Relaxed structures from a DFT study of these cases:
- a Si vacancy with added H near the interface of amorphous SiO2 on amorphous InGaZnO4
- a Si vacancy near the interface of amorphous SiO2 on amorphous InGaZnO4

They can include metastable forms and reference structures, such as a clean host or a free molecule. Learned potentials proposed many of the starting structures, and made any amorphous part.

A periodic cell (Ga20In20O150Si34Zn20), relaxed in r2SCAN:
244
Lattice="11 0 0 0 11 0 0 0 26.3236" pbc="T T T"
O 4.778 10.303 0.037
Si 9.321 10.096 0.111
O 7.629 9.973 0.176
O 6.736 1.898 0.409
O 9.761 0.558 0.495
O 1.56 7.476 0.522
Zn 8.848 2.165 0.638
O 4.662 3.745 0.567
Zn 0.451 5.781 0.619
Ga 6.294 0.163 0.743
O 2.177 2.509 0.742
O 2.135 10.439 0.821
In 5.41 5.798 0.919
O 9.541 6.02 1.002
O 6.634 7.481 1.148
O 10.009 9.022 1.148
In 8.626 7.579 1.89
Ga 0.942 8.703 1.919
Zn 3.01 3.876 1.999
In 1.921 0.998 2.215
O 9.051 3.234 2.224
O 1.072 4.726 2.217
O 6.078 10.765 2.501
O 4.327 5.389 2.681
Zn 4.653 9.352 2.736
O 2.745 8.438 2.844
Ga 10.706 3.599 2.891
O 10.985 7.459 3.085
O 0.761 10.226 3.146
O 6.023 2.818 3.177
O 0.461 1.994 3.338
O 3.538 10.913 3.341
O 3.158 2.523 3.458
Zn 7.881 2.458 3.514
O 8.179 8.524 3.685
Ga 5.571 4.487 3.795
Zn 3.691 6.971 3.764
O 7.035 5.599 3.933
Zn 0.816 5.896 3.947
Zn 7.425 10.265 3.885
In 5.063 1.182 4.026
Ga 2.273 9.826 4.167
O 8.579 0.795 4.258
O 5.169 8.189 4.284
O 10.39 4.5 4.532
In 10.665 0.593 4.683
In 9.983 8.164 4.787
Zn 6.861 7.371 4.902
O 2.454 6.111 4.955
Ga 2.595 2.193 5.194
O 6.179 10.854 5.296
O 1.781 0.543 5.41
In 8.417 4.895 5.392
O 4.791 4.546 5.462
O 7.312 3.099 5.598
O 2.695 8.991 5.719
O 10.613 9.813 5.775
O 4.3 1.869 5.939
O 8.633 6.918 5.852
Zn 5.059 9.278 6.004
O 0.231 6.979 6.08
O 10.123 1.825 6.346
O 1.901 3.539 6.292
Ga 3.195 4.962 6.311
In 7.938 1.191 6.393
Zn 10.901 3.612 6.359
Ga 1.932 7.502 6.524
Ga 5.652 3.458 6.752
O 6.242 7.901 6.975
O 9.468 4.723 7.294
In 2.035 10.459 7.269
O 3.087 6.386 7.459
Ga 10.021 6.59 7.472
O 8.197 10.449 7.473
O 4.288 10.114 7.614
Ga 4.549 0.933 7.695
O 6.173 1.785 7.664
O 6.62 4.862 7.658
Zn 10.064 9.784 7.651
O 4.031 3.877 7.922
Ga 7.538 8.794 7.933
O 2.785 1.231 8.214
O 1.598 8.585 8.172
O 9.24 8.074 8.278
Zn 10.387 1.611 8.384
Zn 5.662 6.569 8.373
O 8.512 2.133 8.521
Ga 2.423 3 8.453
O 0.35 10.952 8.477
Ga 7.976 3.957 8.593
O 0.583 3.209 8.735
O 0.407 6.109 8.714
In 2.296 6.941 9.412
Ga 6.872 1.383 9.509
O 4.361 7.633 9.534
Ga 10.79 4.652 9.61
O 6.872 9.089 9.642
O 5.068 0.691 9.754
In 4.789 9.601 9.794
O 6.656 3.252 9.925
Zn 4.867 4.059 9.886
O 8.96 4.832 9.911
Zn 0.908 9.62 9.978
O 3.133 3.009 10.257
O 6.299 6.1 10.4
O 3.528 5.55 10.585
O 2.846 10.104 10.771
O 10.285 10.27 10.851
O 7.671 0.62 11.049
In 3.16 1.111 11.028
In 8.404 9.382 11.025
Ga 7.975 5.893 11.134
O 1.325 7.974 11.068
O 0.53 4.977 11.277
Ga 4.813 6.76 11.319
O 9.807 2.453 11.358
O 9.051 7.33 11.422
Zn 2.353 4.292 11.473
Ga 10.578 0.822 11.837
In 7.79 2.746 11.784
O 1.291 1.48 12.005
O 4.739 8.508 12.124
O 5.765 2.676 12.335
In 0.016 6.918 12.324
Zn 10.602 3.786 12.528
O 7.741 4.73 12.55
In 2.628 8.901 12.681
O 7.406 9.252 12.935
O 3.65 1.321 13.109
O 4.672 5.77 13.071
Zn 7.845 0.232 13.32
O 2.211 6.859 13.314
O 2.502 4.204 13.392
O 9.816 10.946 13.371
Si 5.173 1.752 13.539
O 5.927 0.29 13.623
Ga 5.61 9.386 13.644
O 10.371 5.394 13.653
Si 3.174 5.65 13.806
O 10.114 8.251 13.754
O 1.181 9.921 13.759
O 8.233 2.091 13.919
In 1.934 2.163 13.996
O 10.864 2.565 14.019
In 6.179 4.438 13.977
Si 10.647 9.74 14.147
Zn 8.207 7.982 14.201
O 3.893 9.516 14.447
O 5.224 2.768 14.782
Si 9.501 2.416 14.887
O 6.384 8.197 15.046
Si 9.733 5.304 15.127
O 8.327 6.228 15.075
O 3.49 5.692 15.381
O 7.104 5.538 15.51
O 9.218 3.859 15.559
O 10.127 9.854 15.7
O 2.071 2.413 15.986
Si 3.855 9.992 16.01
O 9.787 1.412 16.107
O 10.821 5.83 16.186
O 5.225 10.812 16.284
O 2.57 10.886 16.362
O 6.449 8.193 16.515
O 7.796 10.849 16.567
Si 9.411 10.946 16.653
Si 3.589 5.298 16.938
O 3.884 8.726 17.012
Si 2.373 1.329 17.114
O 4.432 3.954 17.101
Si 6.407 0.352 17.236
O 6.265 1.961 17.333
O 2.079 5.194 17.538
Si 5.149 7.851 17.515
Si 0.504 5.595 17.625
O 4.541 6.378 17.68
Si 4.943 2.69 17.934
O 3.711 1.639 17.991
O 1.175 1.199 18.184
O 9.947 10.764 18.16
O 0.419 7.038 18.353
O 10.649 4.508 18.477
O 6.317 10.826 18.768
Si 10.88 0.774 19.023
O 5.805 8.286 18.95
O 9.968 2.079 19.338
O 5.358 3.168 19.428
O 2.534 8.03 19.644
Si 10.34 3.584 19.771
Si 1.055 7.379 19.782
Si 5.812 9.695 19.79
O 4.269 9.922 20.239
O 0.342 0.062 20.392
O 3.116 4.113 20.41
O 1.202 6.013 20.626
O 0.11 8.435 20.552
O 0.668 3.47 20.684
Si 4.693 3.913 20.675
O 9.148 4.186 20.718
O 5.282 5.411 20.871
Si 3.294 8.803 20.854
Si 1.744 4.576 21.104
O 6.643 9.747 21.177
Si 0.602 9.78 21.323
O 4.078 7.687 21.742
O 2.167 9.582 21.713
O 4.934 3.058 22.027
Si 5.033 6.433 22.096
Si 8.827 3.99 22.294
O 7.526 3.067 22.515
O 6.5 6.976 22.455
O 1.933 4.691 22.698
O 10.805 9.933 22.698
Si 6.707 10.36 22.704
O 6.049 0.843 22.77
O 8.932 8.06 22.852
Si 6.094 2.437 22.964
O 10.151 3.421 23.026
O 8.29 10.608 23.009
O 8.554 5.425 23.068
Si 7.88 6.912 23.249
O 4.378 5.582 23.34
Si 9.422 9.53 23.384
O 6.07 9.386 23.807
Si 2.927 5.064 23.901
O 5.777 2.842 24.507
Si 10.578 3.432 24.597
O 2.355 6.358 24.709
O 0.755 2.351 24.832
O 2.982 3.709 24.806
O 7.609 6.97 24.856
O 9.688 9.511 24.968
O 3.008 0.93 25.132
O 2.839 9.089 25.08
O 10.916 4.924 25.189
Si 2.264 2.375 25.446
O 9.149 3.158 25.353
In 8.717 5.269 25.628
In 6.177 8.479 25.626
Si 2.755 7.575 25.706
Si 3.171 10.48 25.898
Si 5.956 3.204 26.075
O 4.311 7.274 26.172
O 6.875 4.557 26.266

A periodic cell (Ga20In20O150Si34Zn20), relaxed in r2SCAN:
244
Lattice="11 0 0 0 11 0 0 0 26.3236" pbc="T T T"
O 4.825 10.257 0.014
Si 9.348 10.038 0.087
O 7.659 9.918 0.179
O 9.794 0.509 0.421
O 6.778 1.848 0.411
O 4.697 3.688 0.547
O 1.591 7.449 0.512
Zn 8.885 2.107 0.647
Zn 0.487 5.756 0.605
Ga 6.327 0.116 0.741
O 2.219 2.504 0.739
O 2.176 10.433 0.816
In 5.44 5.73 0.9
O 9.578 5.988 0.993
O 6.685 7.399 1.136
O 10.043 8.987 1.139
In 8.668 7.539 1.906
Ga 0.951 8.68 1.916
Zn 3.005 3.869 2.019
In 1.927 0.994 2.208
O 9.036 3.227 2.197
O 1.074 4.714 2.217
O 6.086 10.747 2.499
O 4.325 5.373 2.66
Zn 4.659 9.349 2.75
O 2.746 8.432 2.834
Ga 10.689 3.6 2.873
O 10.968 7.451 3.085
O 0.759 10.212 3.136
O 6.007 2.828 3.169
O 0.421 1.976 3.277
O 3.548 10.91 3.333
O 3.135 2.51 3.46
Zn 7.867 2.481 3.511
Zn 3.694 6.962 3.749
O 8.187 8.535 3.666
Ga 5.565 4.494 3.804
O 7.024 5.613 3.931
Zn 0.799 5.888 3.946
Zn 7.435 10.276 3.885
In 5.059 1.189 4.026
Ga 2.275 9.831 4.15
O 8.572 0.818 4.26
O 5.163 8.186 4.294
O 10.361 4.505 4.51
In 10.661 0.612 4.673
In 9.98 8.187 4.79
O 2.438 6.131 4.936
Zn 6.865 7.397 4.896
Ga 2.59 2.205 5.213
O 6.187 10.863 5.294
O 1.765 0.553 5.383
In 8.403 4.917 5.4
O 4.766 4.574 5.464
O 7.303 3.124 5.574
O 2.688 9.012 5.703
O 8.617 6.942 5.846
O 10.548 9.852 5.793
O 4.304 1.898 5.923
Zn 5.059 9.307 6.011
O 0.214 6.996 6.079
O 1.858 3.574 6.238
O 10.128 1.847 6.344
Zn 10.882 3.646 6.349
Ga 3.152 4.965 6.308
In 7.944 1.222 6.393
Ga 1.923 7.526 6.494
Ga 5.635 3.482 6.74
O 6.249 7.968 7.004
O 9.464 4.763 7.298
In 2.005 10.491 7.254
O 3.062 6.402 7.436
Ga 9.993 6.63 7.474
O 6.164 1.829 7.63
O 6.586 4.898 7.646
O 4.253 10.15 7.597
O 8.162 10.531 7.589
Ga 4.525 0.972 7.709
Zn 10.043 9.816 7.684
O 3.989 3.892 7.939
Ga 7.514 8.85 8.02
O 2.742 1.29 8.114
O 1.561 8.626 8.131
Zn 5.588 6.598 8.306
O 9.217 8.112 8.285
Zn 10.379 1.668 8.384
O 8.515 2.239 8.496
O 0.329 10.994 8.506
Ga 2.411 3.006 8.566
Ga 7.946 4.042 8.635
O 0.36 6.164 8.738
O 0.572 3.263 8.808
Ga 6.872 1.452 9.436
In 2.232 7.008 9.369
O 4.311 7.665 9.457
Ga 10.738 4.717 9.645
O 5.062 0.726 9.682
O 6.847 9.094 9.741
In 4.74 9.642 9.774
O 6.641 3.296 9.94
Zn 4.854 4.114 9.857
O 8.907 5.013 9.91
Zn 0.94 9.823 10.064
O 3.157 3.029 10.332
O 6.189 6.053 10.396
O 3.366 5.589 10.548
O 7.669 0.696 10.931
O 2.872 10.303 10.868
O 10.293 10.409 10.949
O 1.344 8.099 11.064
In 8.34 9.656 11.113
Ga 7.868 5.973 11.193
Ga 4.685 6.746 11.24
In 3.446 1.252 11.329
O 0.455 5.054 11.323
O 9.696 2.576 11.468
Zn 2.273 4.293 11.52
O 8.901 7.455 11.643
Ga 10.56 0.99 11.905
In 7.615 2.694 11.89
O 4.644 8.525 11.934
O 1.285 1.659 12.092
O 5.549 2.253 12.121
In 0.057 7.012 12.324
O 7.631 4.715 12.541
Zn 10.438 3.943 12.601
In 2.629 8.979 12.673
O 4.409 5.871 13.044
O 7.397 9.567 13.141
O 9.823 0.121 13.464
O 3.608 1.509 13.464
O 2.289 4.302 13.466
O 2.061 6.982 13.463
O 6.618 7.171 13.52
Ga 5.712 8.76 13.451
O 10.196 5.587 13.638
Si 5.177 1.999 13.693
Zn 8.425 7.84 13.746
O 10.267 8.466 13.71
O 1.299 10.147 13.732
Si 3 5.714 13.892
Zn 7.738 0.291 13.974
O 8.192 2.17 13.989
In 1.771 2.25 14.094
In 6.232 5.179 14.064
Si 10.764 9.952 14.145
O 10.758 2.866 14.206
O 5.902 0.671 14.251
O 4.174 9.207 14.44
O 5.398 3.373 14.505
Si 9.359 2.662 14.999
Si 9.673 5.542 15.18
O 8.607 6.741 15.345
O 8.89 4.144 15.504
O 3.415 5.653 15.479
O 10.427 10.132 15.736
Si 4.027 9.678 16.006
O 1.994 2.152 16.088
O 10.977 5.604 16.128
O 9.64 1.653 16.242
O 6.581 5.994 16.191
O 5.981 7.199 16.31
O 2.798 10.656 16.309
O 7.908 10.786 16.388
O 5.437 10.273 16.481
Si 9.502 0.086 16.641
O 4.405 3.716 17.01
Si 3.497 5.034 16.981
O 3.876 8.384 16.98
Si 2.429 1.032 17.122
Si 6.541 0.145 17.223
O 6.224 1.731 17.251
O 2.017 4.803 17.583
Si 0.525 5.437 17.616
Si 4.979 7.464 17.699
Si 4.941 2.495 17.907
O 3.741 1.421 18.016
O 4.295 6.053 17.991
O 1.261 0.767 18.209
O 0.606 6.93 18.249
O 9.849 10.785 18.181
O 10.539 4.524 18.52
O 6.628 10.63 18.765
O 5.823 8.119 18.918
Si 10.907 0.649 19.058
O 10.114 2.035 19.304
O 5.4 3.051 19.361
O 2.661 8.04 19.541
Si 1.217 7.312 19.678
Si 10.353 3.542 19.789
Si 5.947 9.556 19.756
O 4.407 9.879 20.16
O 3.168 3.902 20.429
O 1.442 5.967 20.528
O 0.24 8.327 20.468
O 0.248 10.959 20.468
Si 4.757 3.782 20.642
O 0.688 3.481 20.682
O 9.136 4.057 20.745
O 5.29 5.306 20.823
Si 3.4 8.783 20.783
Si 1.835 4.513 21.081
O 6.731 9.569 21.164
Si 0.666 9.655 21.309
O 2.261 9.562 21.623
O 4.163 7.638 21.656
O 5.053 2.938 21.984
Si 5.075 6.352 22.038
Si 8.871 3.878 22.332
O 6.556 6.856 22.388
O 7.61 2.914 22.577
O 6.131 0.707 22.738
O 1.972 4.675 22.674
O 10.924 9.691 22.722
Si 6.809 10.231 22.675
O 8.982 7.925 22.836
O 8.401 10.486 22.93
Si 6.162 2.3 22.968
O 10.223 3.352 23.035
O 8.571 5.311 23.091
Si 7.903 6.805 23.239
O 4.41 5.538 23.296
Si 9.493 9.385 23.368
O 6.183 9.266 23.787
Si 2.961 5.041 23.884
O 5.79 2.706 24.498
Si 10.636 3.384 24.611
O 2.401 6.342 24.686
O 0.815 2.306 24.835
O 3.023 3.688 24.786
O 7.617 6.888 24.837
O 9.697 9.405 24.958
O 3.072 0.912 25.135
O 2.876 9.065 25.08
O 10.969 4.883 25.185
Si 2.322 2.354 25.447
O 9.208 3.112 25.365
In 8.751 5.211 25.637
In 6.223 8.414 25.636
Si 2.791 7.549 25.703
Si 3.215 10.456 25.898
Si 5.984 3.134 26.054
O 6.894 4.495 26.204
O 4.345 7.233 26.17

A periodic cell (Ga20In20O150Si34Zn20, charge -1, net moment 1 μB), relaxed in r2SCAN:
244
Lattice="11 0 0 0 11 0 0 0 26.3236" pbc="T T T"
Si 9.312 10.06 0.086
O 7.623 9.95 0.18
O 9.765 0.537 0.377
O 6.753 1.879 0.416
O 1.57 7.489 0.521
Zn 8.87 2.133 0.648
O 4.67 3.726 0.555
Zn 0.475 5.783 0.588
O 2.196 2.54 0.731
Ga 6.298 0.149 0.756
O 2.179 10.475 0.835
In 5.413 5.765 0.911
O 9.569 6.031 0.969
O 6.671 7.421 1.116
O 10.011 9.027 1.149
In 8.651 7.552 1.911
Ga 0.934 8.701 1.946
Zn 2.987 3.902 2.032
In 1.949 1.034 2.219
O 9.018 3.29 2.158
O 1.067 4.757 2.198
O 6.074 10.755 2.51
O 4.31 5.407 2.671
Ga 10.671 3.643 2.849
Zn 4.659 9.364 2.802
O 2.735 8.46 2.855
O 5.971 2.844 3.142
O 10.936 7.489 3.097
O 0.392 2.002 3.214
O 0.745 10.229 3.165
O 3.118 2.512 3.439
O 3.56 10.93 3.377
Zn 7.851 2.57 3.497
O 8.137 8.528 3.655
Ga 5.559 4.509 3.807
Zn 3.677 6.983 3.783
O 7.017 5.629 3.934
Zn 0.784 5.925 3.946
Zn 7.487 10.308 3.856
In 5.098 1.196 4.07
O 8.558 0.887 4.179
Ga 2.272 9.865 4.176
O 5.144 8.206 4.346
O 10.326 4.574 4.458
In 10.64 0.649 4.625
In 9.93 8.228 4.801
O 2.409 6.162 4.949
Zn 6.854 7.399 4.921
Ga 2.587 2.195 5.202
O 6.275 10.863 5.316
O 1.722 0.552 5.403
O 7.309 3.117 5.511
O 4.766 4.578 5.456
In 8.363 4.924 5.462
O 2.613 9.046 5.736
O 10.082 9.994 5.777
O 4.276 1.849 5.928
O 8.606 6.947 5.859
O 1.827 3.602 6.103
O 0.194 7.134 6.097
Zn 5.135 9.316 6.061
O 10.148 1.901 6.263
Zn 10.895 3.702 6.253
Ga 3.135 4.959 6.309
In 7.973 1.226 6.356
Ga 1.915 7.55 6.536
Ga 5.594 3.475 6.77
O 6.274 7.949 7.053
O 9.55 4.789 7.275
In 2.091 10.533 7.308
O 3.026 6.408 7.441
Ga 9.987 6.681 7.478
O 6.192 1.846 7.59
O 6.665 4.843 7.612
O 4.279 10.134 7.603
Zn 9.947 9.957 7.722
Ga 4.61 0.936 7.811
O 3.959 3.937 7.833
O 7.923 10.685 7.931
Ga 7.477 8.838 8.128
O 9.225 8.214 8.235
O 1.626 8.675 8.219
O 2.835 1.302 8.254
Zn 10.534 1.773 8.304
Zn 5.613 6.444 8.341
O 0.347 0.033 8.432
O 8.643 2.197 8.393
Ga 2.553 3.058 8.656
Ga 7.966 3.949 8.664
O 0.352 6.247 8.738
O 0.707 3.32 8.828
Ga 7.134 1.143 9.307
In 2.286 6.999 9.404
O 4.424 7.56 9.468
Ga 10.734 4.763 9.585
O 5.219 0.601 9.691
O 6.845 3.011 9.902
O 8.895 5.017 9.863
O 6.894 8.882 9.882
In 4.818 9.531 9.887
Zn 0.915 9.671 9.974
O 3.328 3.031 10.41
O 6.109 5.666 10.425
Zn 5.178 3.836 10.463
O 3.234 5.66 10.684
O 2.956 10.216 10.87
O 10.344 10.318 10.889
O 7.693 0.499 10.998
O 1.374 8.072 11.085
In 8.423 9.489 11.213
In 3.368 1.165 11.297
O 0.404 4.971 11.293
Ga 7.83 5.939 11.288
Ga 4.726 6.615 11.302
O 9.788 2.402 11.377
Zn 2.213 4.266 11.494
O 9.075 7.372 11.546
In 7.739 2.499 11.824
Ga 10.632 0.852 11.905
O 4.638 8.381 12.002
O 1.379 1.509 12.09
O 5.62 2.68 12.12
In 0.137 6.902 12.329
Zn 10.213 3.922 12.517
O 7.973 4.51 12.525
O 6.768 6.913 12.732
In 2.652 8.917 12.698
O 4.478 5.795 13.114
O 7.328 9.371 13.339
O 3.74 1.639 13.438
O 2.339 4.227 13.426
O 2.101 6.914 13.429
O 9.815 10.926 13.409
Zn 8.464 7.693 13.646
Ga 5.711 8.372 13.572
Si 5.217 2.337 13.651
O 10.406 5.447 13.712
O 10.322 8.302 13.744
O 1.295 10.069 13.778
Si 3.032 5.649 13.87
Zn 7.76 0.093 13.998
O 8.184 1.97 14.014
O 10.732 2.632 14.02
O 5.971 0.945 14.136
In 1.79 2.245 14.062
In 6.522 5.289 14.088
Si 10.764 9.797 14.157
O 4.156 9.355 14.355
O 5.534 3.562 14.617
Si 9.431 2.471 14.956
O 8.287 6.297 15.013
Si 9.626 5.404 15.125
O 5.678 7.133 15.146
O 9.05 3.93 15.526
O 3.249 5.611 15.47
O 10.32 9.954 15.737
Si 3.973 9.799 15.915
O 1.982 2.267 16.066
O 9.766 1.498 16.204
O 10.726 5.804 16.239
O 2.728 10.771 16.219
O 6.261 7.586 16.425
O 5.352 10.504 16.361
O 7.859 10.829 16.424
Si 9.483 10.972 16.653
O 3.83 8.54 16.928
Si 3.426 5.141 16.987
Si 2.391 1.114 17.082
O 4.299 3.796 17.096
Si 6.471 0.243 17.208
O 6.192 1.842 17.254
Si 5.016 7.627 17.537
O 1.935 4.991 17.623
Si 0.407 5.547 17.654
O 4.326 6.204 17.833
Si 4.884 2.559 17.922
O 3.702 1.459 17.998
O 1.214 0.833 18.157
O 9.848 10.728 18.201
O 0.437 7.013 18.349
O 10.492 4.537 18.535
O 6.504 10.725 18.747
O 5.759 8.213 18.879
Si 10.888 0.66 19.036
O 10.07 2.033 19.291
O 5.345 3.061 19.397
O 2.559 8.077 19.577
Si 1.117 7.358 19.75
Si 5.862 9.617 19.731
Si 10.312 3.541 19.785
O 4.327 9.927 20.172
O 3.118 3.963 20.436
O 0.28 10.998 20.45
O 1.35 5.999 20.577
O 0.166 8.368 20.576
O 0.645 3.49 20.687
Si 4.704 3.818 20.659
O 9.086 4.045 20.738
O 5.257 5.335 20.823
Si 3.341 8.815 20.793
Si 1.772 4.542 21.095
O 6.665 9.636 21.138
Si 0.635 9.715 21.351
O 4.125 7.67 21.648
O 2.223 9.585 21.678
O 4.988 2.984 22.012
Si 5.04 6.391 22.029
Si 8.826 3.898 22.326
O 6.524 6.894 22.378
O 7.554 2.952 22.589
O 6.07 0.745 22.742
O 1.926 4.692 22.69
O 10.865 9.811 22.748
Si 6.744 10.266 22.661
O 8.952 7.969 22.816
O 8.334 10.52 22.933
Si 6.106 2.336 22.981
O 10.178 3.372 23.029
O 8.545 5.348 23.06
Si 7.878 6.84 23.219
O 4.369 5.58 23.288
Si 9.439 9.432 23.368
O 6.126 9.29 23.77
Si 2.926 5.078 23.886
O 5.748 2.733 24.513
Si 10.605 3.417 24.602
O 2.369 6.381 24.691
O 0.79 2.346 24.823
O 3 3.727 24.789
O 7.594 6.918 24.818
O 9.636 9.408 24.959
O 3.04 0.946 25.128
O 2.846 9.105 25.087
O 10.94 4.919 25.166
Si 2.294 2.391 25.445
O 9.18 3.147 25.362
In 8.72 5.243 25.634
In 6.2 8.448 25.627
Si 2.766 7.588 25.709
Si 3.197 10.496 25.901
Si 5.956 3.166 26.067
O 6.865 4.529 26.201
O 4.32 7.268 26.169
O 4.809 10.302 26.32

A periodic cell (Ga20In20O150Si34Zn20, charge -3, net moment 1 μB), relaxed in r2SCAN:
244
Lattice="11 0 0 0 11 0 0 0 26.3236" pbc="T T T"
Si 9.395 10.157 0.019
O 9.871 0.638 0.24
O 7.72 10.046 0.166
O 6.782 1.924 0.411
Zn 0.544 5.805 0.468
O 1.615 7.525 0.541
Zn 8.903 2.181 0.601
O 2.169 2.569 0.618
O 4.721 3.81 0.571
Ga 6.339 0.188 0.742
O 9.666 6.12 0.812
O 2.317 10.544 0.818
O 6.806 7.516 1.052
O 10.133 9.148 1.081
In 5.591 5.801 1.183
In 8.807 7.652 1.745
Zn 2.82 3.974 1.893
O 8.928 3.411 2.049
Ga 0.919 8.732 1.956
O 0.941 4.795 2.132
In 1.882 1.096 2.151
O 6.02 10.7 2.465
O 3.982 5.411 2.622
Ga 10.559 3.685 2.819
Zn 4.535 9.39 2.751
O 2.669 8.519 2.876
O 0.722 10.33 3.046
O 0.23 2.007 3.052
O 5.799 2.742 3.107
O 6.596 5.513 3.144
O 10.864 7.537 3.1
O 2.911 2.624 3.348
Zn 7.726 2.768 3.392
O 8.13 8.595 3.426
O 3.517 10.979 3.416
Ga 5.216 4.38 3.683
Zn 7.579 10.37 3.722
Zn 3.496 6.973 3.763
Zn 0.665 5.909 3.896
O 8.47 1.039 4
In 5.15 1.063 4.108
Zn 6.73 7.234 4.078
Ga 2.173 9.972 4.173
O 5.051 8.163 4.261
In 10.525 0.684 4.511
O 10.273 4.555 4.461
In 9.728 8.118 4.827
O 2.254 6.152 4.989
Ga 2.537 2.221 5.106
O 1.595 0.633 5.316
O 6.416 10.799 5.287
O 7.2 3.179 5.393
O 4.748 4.711 5.431
O 8.123 6.874 5.377
O 1.887 9.027 5.644
O 9.777 10.014 5.574
O 4.261 1.994 5.759
In 8.128 4.936 5.801
Zn 5.434 9.124 6.038
O 9.979 1.899 6.201
O 1.81 3.548 6.215
Zn 10.814 3.709 6.239
O 10.96 7.056 6.171
In 7.871 1.22 6.272
Ga 3.107 4.985 6.329
Ga 1.724 7.472 6.532
Ga 5.454 3.419 6.703
O 4.089 10.171 6.889
In 1.991 10.464 7.231
O 9.553 4.87 7.287
O 2.929 6.433 7.443
O 6.276 8.001 7.405
O 6.115 1.82 7.463
Zn 9.844 9.933 7.511
O 6.638 4.747 7.635
Ga 4.639 0.717 7.675
O 3.908 3.9 7.817
Ga 10.098 6.603 7.751
O 7.937 10.636 7.927
O 2.868 1.181 8.078
Zn 10.348 1.666 8.223
O 9.231 8.162 8.154
Ga 2.345 2.917 8.341
O 1.541 8.6 8.274
O 0.228 10.969 8.292
O 8.483 2.154 8.431
Ga 7.52 8.855 8.425
O 0.481 3.217 8.612
Zn 5.737 6.531 8.565
Ga 7.697 3.787 8.869
O 0.407 6.092 8.923
Ga 7.188 0.932 9.32
O 5.401 0.227 9.35
In 2.35 6.943 9.465
O 4.381 7.617 9.643
Ga 10.717 4.545 9.691
O 8.866 4.8 9.875
Zn 0.649 9.407 9.87
O 6.53 2.908 10.038
O 2.798 2.884 10.124
Zn 4.72 3.716 10.194
O 7.072 8.851 10.194
In 5.054 9.462 10.399
O 6.255 5.877 10.456
O 3.427 5.399 10.555
O 10.346 10.288 10.88
O 7.864 0.465 10.959
O 1.412 7.993 11.118
O 3.205 10.199 11.139
Ga 7.943 5.763 11.27
Ga 4.727 6.514 11.348
In 3.061 1.199 11.354
O 0.429 4.886 11.355
O 9.076 7.169 11.389
O 9.656 2.5 11.464
Zn 2.254 4.157 11.537
In 8.581 9.315 11.712
Ga 10.496 0.891 11.826
In 7.591 2.353 11.947
O 4.459 2.794 11.936
O 1.191 1.607 12.156
O 4.768 8.224 12.194
In 0.018 6.905 12.36
O 7.605 4.426 12.527
Zn 10.369 3.839 12.668
In 2.681 8.884 12.814
O 6.131 1.187 13.002
O 4.459 5.667 13.063
O 10.146 8.543 13.34
O 7.214 9.586 13.344
O 9.789 0.083 13.372
Si 4.866 2.119 13.378
O 2.285 4.201 13.502
O 2.119 6.871 13.479
O 3.549 1.173 13.625
O 10.252 5.492 13.718
Ga 5.84 8.449 13.762
O 1.287 10.064 13.784
Si 3.043 5.593 13.906
O 6.739 6.91 14.012
Si 10.708 9.877 14.035
Zn 7.564 0.293 14.074
In 6.263 4.871 14.12
In 1.792 2.179 14.193
O 10.786 2.708 14.206
O 8.193 2.103 14.314
O 5.156 3.201 14.497
O 4.221 9.133 14.577
Si 9.474 2.597 15.149
Si 10.072 5.478 15.334
O 3.504 5.643 15.472
O 10.335 10.001 15.635
O 9.214 4.11 15.694
Zn 7.637 6.926 15.832
O 0.546 5.273 16.037
O 9.462 6.783 15.966
Si 4.124 9.889 16.026
O 6.945 5.064 16.124
O 5.457 10.829 16.108
O 2.045 2.328 16.196
O 9.87 1.564 16.348
O 2.824 10.813 16.271
O 7.957 10.853 16.474
O 6.478 8.137 16.642
Si 9.581 10.999 16.633
Si 3.779 5.234 17.008
Si 2.533 1.161 17.148
O 4.616 3.878 17.114
Si 6.561 0.284 17.189
O 4.122 8.867 17.284
O 6.425 1.889 17.364
Si 0.828 5.404 17.601
O 4.686 6.356 17.729
Si 5.33 7.836 17.682
O 2.391 5.046 17.828
Si 5.092 2.612 17.948
O 3.89 1.527 17.988
O 0.635 6.92 18.189
O 10.036 10.693 18.155
O 1.418 0.844 18.287
O 10.83 4.454 18.472
O 6.425 10.665 18.68
Si 0.013 0.651 19.024
O 5.855 8.165 19.221
O 10.19 2.02 19.284
O 5.454 3.068 19.469
O 2.645 8.057 19.544
Si 1.194 7.338 19.629
Si 10.475 3.53 19.738
Si 5.901 9.668 19.832
O 4.366 9.964 20.29
O 0.208 8.365 20.408
O 3.189 4 20.468
O 1.365 6.009 20.53
O 0.308 10.993 20.465
O 9.204 4.086 20.613
O 0.74 3.485 20.741
Si 4.769 3.832 20.692
O 5.339 5.341 20.848
Si 3.38 8.794 20.787
Si 1.839 4.587 21.102
O 6.763 9.85 21.184
Si 0.659 9.663 21.281
O 4.112 7.645 21.677
O 2.228 9.521 21.656
Si 5.091 6.415 22.027
O 5.001 3.004 22.059
Si 8.88 3.963 22.195
O 6.553 6.99 22.332
O 7.585 3.042 22.462
O 2.002 4.823 22.688
O 10.915 9.743 22.692
Si 6.835 10.377 22.729
O 8.961 8.037 22.758
O 6.153 0.837 22.891
O 10.196 3.411 22.94
O 8.598 5.417 22.906
Si 6.178 2.438 23.006
O 8.43 10.618 22.985
Si 7.915 6.884 23.15
O 4.468 5.609 23.314
Si 9.49 9.462 23.345
O 6.229 9.337 23.781
Si 3.022 5.107 23.898
O 5.877 2.908 24.52
Si 10.641 3.438 24.503
O 0.833 2.361 24.678
O 3.078 3.704 24.714
O 7.644 6.914 24.748
O 2.494 6.362 24.793
O 9.704 9.414 24.931
O 3.074 0.951 25.04
O -0.001 4.929 25.065
O 2.928 9.1 25.098
Si 2.32 2.391 25.342
O 9.222 3.171 25.278
In 8.751 5.251 25.569
In 6.241 8.462 25.617
Si 2.868 7.604 25.788
Si 3.279 10.527 25.854
Si 6.011 3.261 26.104
O 4.898 10.358 26.221
O 6.952 4.585 26.289
O 4.399 7.322 26.315
